Calculations on Sc6Pd5Al (space group Cmmm) with r2SCAN yield an imaginary part of the interband dielectric function at 0.5 eV of 62, an imaginary part of the interband dielectric function at 0.75 eV of 41, an imaginary part of the interband dielectric function at 1 eV of 22, an imaginary part of the interband dielectric function at 1.25 eV of 13, an imaginary part of the interband dielectric function at 1.5 eV of 9.5 and an imaginary part of the interband dielectric function at 2 eV of 7.7.
Calculations on Hf3Zr5N2 (space group Ibam) with r2SCAN yield an imaginary part of the interband dielectric function at 0.5 eV of 90, an imaginary part of the interband dielectric function at 0.75 eV of 57, an imaginary part of the interband dielectric function at 1 eV of 37, an imaginary part of the interband dielectric function at 1.25 eV of 29, an imaginary part of the interband dielectric function at 1.5 eV of 24 and an imaginary part of the interband dielectric function at 2 eV of 16.
Calculations on MgInSn4 (space group C2/m) with r2SCAN yield an imaginary part of the interband dielectric function at 0.5 eV of 152, an imaginary part of the interband dielectric function at 0.75 eV of 94, an imaginary part of the interband dielectric function at 1 eV of 62, an imaginary part of the interband dielectric function at 1.25 eV of 43, an imaginary part of the interband dielectric function at 1.5 eV of 29 and an imaginary part of the interband dielectric function at 2 eV of 20.
With r2SCAN, we obtain for VMo2B2 (space group Cmmm) an imaginary part of the interband dielectric function at 0.5 eV of 62, an imaginary part of the interband dielectric function at 0.75 eV of 46, an imaginary part of the interband dielectric function at 1 eV of 39, an imaginary part of the interband dielectric function at 1.25 eV of 37, an imaginary part of the interband dielectric function at 1.5 eV of 30 and an imaginary part of the interband dielectric function at 2 eV of 21.
Calculations on Tl2Ra3O5Cl2 (space group I4/mmm, tetragonal) with r2SCAN yield an imaginary part of the interband dielectric function at 3 eV of 1.5 and an imaginary part of the interband dielectric function at 5 eV of 2.2.
With r2SCAN, we obtain for Pt5Ag2ZnB2 (space group P4/mbm, tetragonal) an imaginary part of the interband dielectric function at 0.5 eV of 72, an imaginary part of the interband dielectric function at 0.75 eV of 57, an imaginary part of the interband dielectric function at 1 eV of 38, an imaginary part of the interband dielectric function at 1.25 eV of 26, an imaginary part of the interband dielectric function at 1.5 eV of 24 and an imaginary part of the interband dielectric function at 2 eV of 16.
With r2SCAN, we obtain for Sc3Hf3TaN8 (space group R-3m) an imaginary part of the interband dielectric function at 3 eV of 5.6 and an imaginary part of the interband dielectric function at 5 eV of 4.2.
Calculations on La4Si2Sb (space group I-42d, tetragonal) with r2SCAN yield an imaginary part of the interband dielectric function at 0.5 eV of 19, an imaginary part of the interband dielectric function at 0.75 eV of 11, an imaginary part of the interband dielectric function at 1 eV of 21, an imaginary part of the interband dielectric function at 1.25 eV of 23, an imaginary part of the interband dielectric function at 1.5 eV of 18 and an imaginary part of the interband dielectric function at 2 eV of 13.
With r2SCAN, we obtain for Au4In (space group Imma) an imaginary part of the interband dielectric function at 3 eV of 7.2 and an imaginary part of the interband dielectric function at 5 eV of 5.0.
With r2SCAN, we obtain for Ga2Al (space group P4/mmm, tetragonal) an imaginary part of the interband dielectric function at 3 eV of 18 and an imaginary part of the interband dielectric function at 5 eV of 2.4.
Calculations on Pt8InAl2 (space group C2/m) with r2SCAN yield an imaginary part of the interband dielectric function at 3 eV of 12 and an imaginary part of the interband dielectric function at 5 eV of 6.4.
Calculations on Hf4Ru5Al (space group P4/mmm) with r2SCAN yield an imaginary part of the interband dielectric function at 0.5 eV of 21, an imaginary part of the interband dielectric function at 0.75 eV of 13, an imaginary part of the interband dielectric function at 1 eV of 11, an imaginary part of the interband dielectric function at 1.25 eV of 18, an imaginary part of the interband dielectric function at 1.5 eV of 22 and an imaginary part of the interband dielectric function at 2 eV of 20.
Calculations on Zn3Sn (space group P-1, triclinic) with r2SCAN yield an imaginary part of the interband dielectric function at 0.5 eV of 117, an imaginary part of the interband dielectric function at 0.75 eV of 89, an imaginary part of the interband dielectric function at 1 eV of 74, an imaginary part of the interband dielectric function at 1.25 eV of 60, an imaginary part of the interband dielectric function at 1.5 eV of 51 and an imaginary part of the interband dielectric function at 2 eV of 34.
Calculations on TaRh9Sn2 (space group P4/mmm, tetragonal) with r2SCAN yield an imaginary part of the interband dielectric function at 3 eV of 21 and an imaginary part of the interband dielectric function at 5 eV of 8.0.
With r²SCAN+U, we obtain for Pu2ClF4 (space group R-3m, rhombohedral) an imaginary part of the interband dielectric function at 3 eV of 0.54 and an imaginary part of the interband dielectric function at 5 eV of 0.96.
With r2SCAN, we obtain for TaAuAl (space group I4mm, tetragonal) an imaginary part of the interband dielectric function at 3 eV of 19 and an imaginary part of the interband dielectric function at 5 eV of 12.